DFT results

Ag5BrF4 (I4/m, No. 87), (100) surface plane, thickness t = 7.8 Å
functional: HSE06
remark: doubtful: the cells may differ in a second way, such as a distortion that only some of them made, so their differences needn't come from the stated change
calculated minimum direct band gap: 2.216 eV

Ga3In3Se4Te2 (Cm, No. 8), 2D slab, 1L
functional: r²SCAN+D3(BJ)
calculated minimum direct band gap: 1.679 eV